Simulation summary

At the r2SCAN (VASP) level, Tl_Si at the (4,1) SF on (0001) in hexagonal SiC (space group #186) (4H polytype, Zhdanov numbers counted towards the Si face, charge -1, relative to its hexagonal site in the bulk on the polar fault's lower-energy side) (remark: not checked against measurements; uncertain by about 0.005 eV from the potential step across the fault) shows an E_site at d = 0.3 Å from the fault center (cation-face side, cubic layer) of 0.019 eV, a segregation energy E_seg (negative if favorable) in locally cubic stacking, 2.2 Å from the fault center on the anion-face side of 0.089 eV, an E_site at d = 2.8 Å from the fault center (cation-face side, hexagonal layer) of -0.071 eV, a segregation energy E_seg (negative if favorable) in locally cubic stacking, 4.7 Å from the fault center on the anion-face side of 0.162 eV and a segregation energy E_seg (negative if favorable) in locally cubic stacking, 9.8 Å from the fault center on the anion-face side of 0.160 eV.
According to r2SCAN (VASP), S_P at the (111) intrinsic stacking fault in cubic GaP (space group #216) (charge +1, relative to its site in the bulk on the polar fault's lower-energy side) (remark: not checked against measurements; uncertain by about 0.005 eV from the potential step across the fault) has a relative energy of the site in a hexagonally stacked layer 0.4 Å from the fault centre towards the anion-terminated face of -0.015 eV, an E_site at d = 2.8 Å from the fault center (cation-face side, hexagonal layer) of -0.012 eV, a segregation energy E_seg (negative if favorable) in locally cubic stacking, 3.6 Å from the fault center on the anion-face side of 0.001 eV, an E_site at d = 5.9 Å from the fault center (cation-face side, cubic layer) of 0.005 eV and a segregation energy E_seg (negative if favorable) in locally cubic stacking, 9.9 Å from the fault center on the anion-face side of 0.000 eV.
According to HSE06 on r2SCAN geometries (VASP), Zr on Ge's site at the extrinsic stacking fault on (111) in Ge (space group Fd-3m) (charge 0, relative to its site in the bulk) (remark: not checked against measurements; a lower structure may be missing) has an E_seg (cubic stacking, 1.2 Å from the fault midplane) of -0.463 eV and a site energy at 2.0 Å from the fault center (hexagonal stacking) of -0.094 eV.
At the r2SCAN (VASP) level, Al on Sc's site at the coherent twin boundary on (111) in Al3Sc (space group Pm-3m) (a mirror twin, relative to its site in the bulk) (remark: not checked against measurements) shows a site energy at 0.0 Å from the fault center with 12 Al neighbors of -0.156 eV, a site energy at 2.3 Å from the fault center with 12 Al neighbors of -0.156 eV and a site energy at 4.7 Å from the fault center with 12 Al neighbors of 0.014 eV.
At the HSE06 on r2SCAN geometries (VASP) level, Sn_Si at the (111) extrinsic stacking fault in cubic Si (space group #227) (charge 0, relative to its site in the bulk) (remark: not checked against measurements) shows an E_seg (cubic stacking, 1.2 Å from the fault midplane) of -0.010 eV, a site energy at 2.0 Å from the fault center (hexagonal stacking) of -0.048 eV and a site energy at 4.3 Å from the fault center (hexagonal stacking) of -0.049 eV.
According to HSE06 on r2SCAN geometries (VASP), Tl substituting for Ga at the (110) antiphase boundary in cubic GaSb (space group #216) (charge 0, relative to its site in the bulk) (remark: not checked against measurements) has a segregation energy at a site with 1 gallium and 3 antimony neighbours, 1.0 Å from the fault centre of -0.067 eV and a site energy at 3.3 Å from the fault center with 4 Sb neighbors of -0.011 eV.
According to PBEsol on rescaled r2SCAN geometries (VASP), Zr_Ga at the (111) intrinsic stacking fault in cubic GaAs (space group #216) (charge +1, relative to its site in the bulk on the polar fault's lower-energy side) (remark: not checked against measurements; uncertain by about 0.005 eV from the potential step across the fault) has an E_site at d = 0.4 Å from the fault center (cation-face side, hexagonal layer) of -0.177 eV and a relative energy of the site in a hexagonally stacked layer 2.9 Å from the fault centre towards the anion-terminated face of -0.109 eV.
At the PBEsol on rescaled r2SCAN geometries (VASP) level, Re_Al at the (111) intrinsic stacking fault in cubic Al (space group #225) (relative to its site in the bulk) (remark: not checked against measurements; the reference site may not be converged) shows a site energy at 1.2 Å from the fault center (hexagonal stacking) of 0.079 eV, an E_seg (cubic stacking, 3.5 Å from the fault midplane) of 0.145 eV and an E_seg (cubic stacking, 5.8 Å from the fault midplane) of -0.096 eV.
According to RPBE on rescaled PBEsol geometries, silicon as a solute on the (110) face of cubic Mo (space group #229) (unreconstructed, with the step along [1-11], on the vicinal (5 4 -1) surface with terraces 11.5 Å wide, one Si per 8.1 Å of step, relative to Si in place of a top-layer Mo atom in the terrace's middle) (remark: not checked against measurements) has a site energy of the solute embedded in the step edge in place of one molybdenum atom of -0.24 eV, a site energy of the solute embedded in the lower terrace in place of a top-layer molybdenum atom at the step foot of 0.79 eV, an energy of the adatom site at the step, with the extra Mo atom at its bulk chemical potential of 0.16 eV and a terrace adatom site energy E_site (bulk reference for the extra host Mo atom) of 0.84 eV.
According to r2SCAN (VASP), Mg on Al's site at the I1 stacking fault on (0001) in AlN (space group P63mc) (charge -1, relative to its site in the bulk on the polar fault's lower-energy side) (remark: not checked against measurements; uncertain by about 0.01 eV from the potential step across the fault) has a segregation energy E_seg (negative if favorable) in locally cubic stacking, 1.0 Å from the fault center on the anion-face side of 0.196 eV, an E_site at d = 1.6 Å from the fault center (cation-face side, hexagonal layer) of 0.077 eV, a relative energy of the site in a hexagonally stacked layer 3.5 Å from the fault centre towards the anion-terminated face of 0.306 eV, an E_site at d = 4.0 Å from the fault center (cation-face side, hexagonal layer) of -0.005 eV and an E_site at d = 11.5 Å from the fault center (cation-face side, hexagonal layer) of -0.002 eV.
According to PBEsol, aluminum as a solute on the (111) face of cubic Cu (space group #225) (unreconstructed, with the B step (close-packed, with a triangular microfacet), on the vicinal (332) surface with terraces 11.7 Å wide, one Al per 7.6 Å of step, relative to Al in place of a top-layer Cu atom in the terrace's middle) (remark: not checked against measurements; sensitive to the k-mesh) has a site energy of the solute embedded in the step edge in place of one copper atom of 0.05 eV, a site energy of the solute embedded in the lower terrace in place of a top-layer copper atom at the step foot of 0.11 eV, an energy of the adatom site at the step, with the extra Cu atom at its bulk chemical potential of 0.53 eV and a terrace adatom site energy E_site (bulk reference for the extra host Cu atom) of 1.31 eV.
At the r2SCAN (VASP) level, hydrogen interstitial at an intrinsic-type stacking fault with (111) fault plane in cubic Ag (space group #225) (relative to its lowest site in the bulk) (remark: not checked against measurements) shows a site energy at 0.0 Å from the fault center with 6 Ag neighbors of -0.017 eV, a site energy at 0.6 Å from the fault center with 4 Ag neighbors of 0.062 eV, a site energy at 2.4 Å from the fault center with 6 Ag neighbors of -0.011 eV, a site energy at 4.8 Å from the fault center with 6 Ag neighbors of 0.000 eV and a site energy at 12.4 Å from the fault center with 4 Ag neighbors of 0.064 eV.